Calculations on B_Al in CuAl₂(001) (θ phase, Al termination, depth 4.7 Å) (B displaced from the lattice site after relaxation) with r²SCAN+rVV10 on rescaled rev-vdW-DF2 geometries (remark: the same calculation in rev-vdW-DF2 missed its lab check on pure metals; run without spin, though it may be magnetic) yield a substitution energy (B taken from gaseous BH3 minus 3/2 H2, Al returned to solid Al) of 0.91 eV.
Calculations on the reaction O-H* + Hf(OtBu)4 → O-Hf(OtBu)3* + tBuOH (Hf(OtBu)4 = tetrakis(tert-butoxo)hafnium) at a full inhibitor layer of bis(dimethylamino)dimethylsilane (bound by SiMe2(NMe2)2 + H* → SiC4H12N* + C2H7N; 2.1 per nm²), less one molecule per cell, on amorphous SiO2 with 4.1 OH per nm² (1.45 nm² cell) with rev-vdW-DF2//r²SCAN+rVV10 (remark: not checked against measurements; one patch of a glass that a learned potential made; the reference layer relaxed to a lower form; the slab has a lower form) yield a transition-state energy (relative to the separated reactants) of -0.22 eV, a reaction energy (from the separated reactants to the adsorbed products) of -0.54 eV and a reaction energy (from the separated reactants to the separated products) of -0.42 eV.
Calculations on initially bare GaN(10-10), after adsorbing 1.0 HF per nm² (0.99 nm² cell) with r²SCAN+rVV10 (remark: from a provisional projection) yield a mean F-Ga ICOHP (added F bonded to 1 Ga) of -7.08 eV and a mean F-Ga bond order ICOBI (added F bonded to 1 Ga) of 0.66.
With B2GP-PLYP-D3(BJ)//ωB97X-D3(BJ), we obtain for the gas-phase ion-pair dissociation e⁻ + CFCl₂I → CFCl₂⁺ + I⁻ + e⁻ (remark: not checked against measurements) a thermochemical threshold energy at 0 K of 7.08 eV.
Calculations on a Cu-for-Al substitution in magnesium aluminate spinel in Fd-3m with r²SCAN with HSE06 band edges (remark: such peaks were too low in GaN; this method missed its lab check on levels) yield an emission peak if radiative (electron capture at charge 0) of 2.56 eV.
Calculations on gaseous Te(NH2)2 (name: diamidotellurium) with ωB97X-D3(BJ) yield a Hirshfeld charge on the Te atom of 0.21 e and a Hirshfeld charge on each amido ligand of -0.10 e.
Calculations on a short-circuited TiB₂(0001)/Al₀.₆₇Sc₀.₃₃N(0001)/TiB₂(0001) capacitor with a wurtzite film and Ti-terminated electrodes (monodomain layer 8 cation planes thick, lower-fraction cation ordered into zigzag chains, abrupt junctions, TiB₂ (AlB₂ prototype) strained to be commensurate with the layer) with HSE06 band edges on the r²SCAN+rVV10 line-up (remark: this method missed its lab check; the electrode is strained by up to 6.8%; sensitive to spin) yield an electron barrier (interface that the polarization points away from) of 0.90 eV, an electron barrier (interface that the polarization points toward) of 2.09 eV, a hole barrier (interface that the polarization points away from) of 3.43 eV and a hole barrier (interface that the polarization points toward) of 2.25 eV.
Calculations on an In atom (bonded to 6 O at 2.07 to 2.37 Å) in non-crystalline InGaZnO₄ (sample 4, generated by quenching, no defect introduced) with DFT (r2SCAN) (remark: such values missed their lab check, which had only other elements; a learned potential made the glass) yield a quadrupole coupling C_Q of ¹¹⁵In of -109 MHz and a field-gradient asymmetry η of 0.43.
Calculations on the reaction Mo((CH3)3CN)2(N(CH3)2)2(g) + 2 NH3(g) → Mo(s) + 3 HN(CH3)2(g) + 3 CH3NCH2(g) with r²SCAN+rVV10//rev-vdW-DF2 (remark: this method missed its lab check, putting depositions too far uphill) yield an electronic reaction energy of 4.81 eV, a reaction free energy with each gas at 1 bar (200 °C) of 2.18 eV, a reaction free energy with each gas at 1 bar (300 °C) of 1.69 eV and a reaction free energy with each gas at 1 bar (400 °C) of 1.20 eV.
Calculations on hydrogen interstitial defect in amorphous In-Ga-Zn oxide of metal composition In:Ga:Zn = 2:1:1 (mean over 4 sites with 1 In and 1 Ga nearby) with hybrid DFT (HSE06) (remark: a learned potential made the glass; not checked against measurements; in r2SCAN it would probably ionise first at some sites) yield a lowest single-hop barrier (charge -1, H moves among the metals) of 0.90 eV.
With DD-RSH-CAM, we obtain for interstitial F in 2H-MoS2 in P63/mmc a distance from the F atom to its nearest neighbour, S (charge +1) of 1.53 Å.
Calculations on a surface O atom (bonded to Hf, and to Si of the adsorbate; accepting an H bond from O; level with the adsorbate-free surface's top heavy atom) beside the adsorbed product of the step O-H* + SiMe3Cl → O-SiMe3* + HCl on monoclinic HfO₂(-111) hydroxylated to 2.3 bridged and 2.3 terminal OH groups/nm² (adsorbate coverage of 0.76 per nm²) with HSE06 ΔSCF on r²SCAN+rVV10 geometries (remark: its lab check passed, but had no case like this; the product may have lower forms) yield a core-level O 1s binding energy (from the vacuum level of the adsorbate-free surface, calibrated to one measured line) of 535.14 eV and a core-level O 1s binding-energy shift (relative to the substrate's own line) of -0.06 eV.
With rev-vdW-DF2, we obtain for an isolated Si adatom on the clean, Ti-terminated TiN(111) surface (remark: the same calculation in r2SCAN+rVV10 missed its lab check on barriers; the program warned about an electronic state) a hopping diffusion barrier in the easiest direction of 0.278 eV.
Calculations on (benzene)(1,3-cyclohexadiene)ruthenium adsorbed on a full inhibitor layer of acetylacetone (enol) (bound by Hacac + NH2* → C5H7O2* + NH3; 3.4 per nm²) on amorphous Si3N4 with 4.3 NH2 and 4.3 NH per nm² (1.16 nm² cell, gas at 10 Pa) with transition-state theory on optB88-vdW//r²SCAN+rVV10 (remark: not checked against measurements; one patch of a glass that a learned potential made; the slab has a lower form; with estimated vibrations) yield a log10 of the equilibrium fractional coverage by the intact molecule, ignoring reactions (250 °C) of -7.5.
Calculations on Al(EtCp)Cl2 adsorbed on Al-terminated RuAl(100) with rev-vdW-DF2 (remark: this method missed its lab check on binding energies) yield a harmonic free energy of adsorption at 10 Pa (200 °C) of -1.07 eV, a harmonic free energy of adsorption at 10 Pa (300 °C) of -0.77 eV and a harmonic free energy of adsorption at 10 Pa (400 °C) of -0.47 eV.
With rev-vdW-DF2, we obtain for Ti–ring bond cleavage on Al-terminated Al₃Ti(110) (Ti(cyclo[CCHCHCHCH])Cl₃* → TiCl₃* + cyclo[CCHCHCHCH]*) (remark: this method puts whole depositions too far uphill) a reaction energy (each species adsorbed separately) of 0.63 eV.
With DFT (r2SCAN), we obtain for the non-polar Pbcn phase of Hf₀.₅Zr₀.₅O₂ with 12.5% of the cations replaced by Sc and 12.5% by Nb (zero stress, one Hf₁₂Zr₁₂Sc₄Nb₄O₆₄ special quasirandom structure (SQS)) (remark: not checked against measurements) an energy relative to the polar Pca21 phase of 16.7 meV per formula unit.
Calculations on interstitially incorporated Cu in amorphous TiO₂ (charge +1 e, most stable site in each amorphous cell, cell-averaged) with DFT (r2SCAN) (remark: a learned potential made the glass) yield a Bader charge of Cu of 0.87 e and a net spin moment of 0 μB.
With RPBE//rev-vdW-DF2, we obtain for the reaction Ir(EtCp)(CO)* → Ir(EtCp)* + CO* on Ir(111) (remark: this method puts whole depositions too far uphill) a reaction energy (each species adsorbed separately) of -0.48 eV.
Calculations on the reaction H(surface) + 1/2 Cl2(g) → Cl(surface) + 1/2 H2(g) on Si₀.₅Ge₀.₅(100)-(2×1), with one H on each dimer atom, after replacing 3.3 H per nm² by Cl (surface area of 1.23 nm² per cell) with r²SCAN+rVV10 (remark: this method missed its lab check on metals; one random arrangement of the alloy) yield a mean reaction energy (from zero up to this coverage) of -1.81 eV.
Calculations on a free-standing 0.45 nm diameter [100] nanowire of Al in Fm-3m (4 atoms per repeat) with DFT (r2SCAN) (remark: this method missed its lab check on elements' work functions; magnetic here, unlike the bulk, perhaps spuriously; counted from a Fermi level inside its gap) yield a work function of 4.25 eV.
With scalar-relativistic MP2, we obtain for an isolated neutral Ti–V atom pair (collision: head-on, energy: CM frame, electronic state: lowest found) (remark: not checked against measurements) a distance of closest approach (at 100 eV) of 0.890 Å, a distance of closest approach (at 300 eV) of 0.690 Å, a distance of closest approach (at 1000 eV) of 0.4947 Å and a distance of closest approach (at 3000 eV) of 0.3313 Å.
With ωB97X-D3(BJ), we obtain for gaseous GaMe2Br⁻ (doublet, anion of: bromodimethylgallium) a Hirshfeld charge on the Ga atom of 0.07 e, a Hirshfeld charge on each methyl ligand of -0.31 e, a Hirshfeld charge on the Br atom of -0.44 e, a Hirshfeld spin population on the Ga atom of 0.71, a Hirshfeld spin population on each methyl ligand of 0.11 and a Hirshfeld spin population on the Br atom of 0.07.
With ωB97M-V/SMD//B3LYP-D4, we obtain for the second transition state in the aqueous cleavage of the Si-O bond of Si(OH)2F-OSi(OH)3 (a cluster model of SiO2) by NH2OH (by its O) (3 further explicit waters, etchant at 1 mol/L, associative path; at this point: 3 H transfers) a Si-O Wiberg bond order (bond to the leaving group) of 0.41, an intrinsic atomic orbital charge on the central Si of 1.91 e and an intrinsic atomic orbital charge on the leaving O of -0.91 e.
Calculations on a Hf atom (bonded to 1 C at 2.00 Å and 5 O at 2.11 to 2.36 Å; bonded to the added C; 3.6 Å into the amorphous HfO2 from the electrode's outer plane) at C on O's site (2.1 Å into the amorphous HfO2 from the electrode's outer plane) in a stack of TiN(001)/a-HfO₂/a-SiO₂/TiN(001) with 1.7 nm⁻² of excess O with r²SCAN ΔSCF (remark: atoms' shifts narrowly missed their lab check; one small model of the interface; includes a wider rearrangement of the stack; the oxide's binding energies are probably too high) yield a difference of the Hf 4f binding energy from that of gaseous HfF4 (the solid's counted from the Fermi level, and the gas's from the vacuum level) of -9.11 eV.
With rev-vdW-DF2, we obtain for P_Ti in TiSi(210) (Si/Ti-terminated, site depth 5.1 Å) (axes b < c < a, P relaxes off the site) a height of P above the clean surface's top atoms of -5.70 Å, a displacement of P from the lattice site of 0.84 Å, a distance from P to the nearest Si of 2.27 Å, a distance from P to the nearest Ti of 2.54 Å, a Bader charge of P of -1.07 e and a largest displacement of a host atom of 0.17 Å.
Calculations on an O atom (bonded to 2 Si at 1.59 to 1.63 Å with an angle of 127°; 1.6 Å from the defect's centre; 2.8 Å into the amorphous SiO2 from the interface at the Si face (0001) of 4H-SiC) at a Si dangling bond (backed by three O) (charge +1; 4.3 Å into the amorphous SiO2 from the interface at the Si face (0001) of 4H-SiC) in a stack of SiO₂/4H-SiC stack with (0001) and (000-1) interfaces with hybrid DFT (HSE06) (remark: one small model of the interface) yield an intrinsic-atomic-orbital (IAO) charge of O (ground state) of -0.90 e.
Calculations on a vacancy on the O sublattice in disilicon dinitride oxide in Cmc2₁ (spin magnetic moments of 0 and 1 μB in charge states +2 and +1, respectively) with HSE06 + one-dimensional multiphonon theory (remark: one charge is never the lowest (negative U); from an extrapolated curve; other routes probably dominate; such values missed their lab check badly, and real capture can be far faster) yield a direct multiphonon capture cross-section at 300 K (electron capture at charge +2) of 4.2e-20 cm², a direct multiphonon capture cross-section at 150 K (electron capture at charge +2) of 1.2e-21 cm², a direct multiphonon capture cross-section at 450 K (electron capture at charge +2) of 9.8e-19 cm², a direct multiphonon capture coefficient at 300 K (electron capture at charge +2) of 7.2e-13 cm³/s and an activation energy of the capture cross-section near 300 K (electron capture at charge +2) of 0.18 eV.
Calculations on Cu migration by the vacancy mechanism in hcp Ru in P63/mmc (path: the lowest for long-range travel, on Ru's site, paired with a vacancy of Ru) with DFT-PBEsol yield a migration barrier of 2.12 eV.
With B2GP-PLYP-D3(BJ)//ωB97X-D3(BJ), we obtain for gaseous Ga(NHMe) (name: (methylamido)gallium) a vertical ionization energy of 8.51 eV.
With PBE0-D3(BJ)//ωB97X-D3(BJ), we obtain for the product complex of the gas-phase silylation NiCp2 + SiH4 → Ni(SiH3)Cp + CpH (triplet) (remark: not checked against measurements) an enthalpy at 298 K relative to the separated reactants of 98.2 kJ/mol.
Calculations on the gas-phase reaction Sr(Me-amd)2 + H2O → Sr(OH)(Me-amd) + HMe-amd (Me-amd: N,N'-dimethylacetamidinato) with r²SCAN-D4//PBE0-D3(BJ) (remark: not checked against measurements; the saddle lies below the separated products; the reactants first form a complex; the barrier from the reactants' complex may be much higher) yield an activation enthalpy at 298 K (one step, from separated reactants) of -80.9 kJ/mol.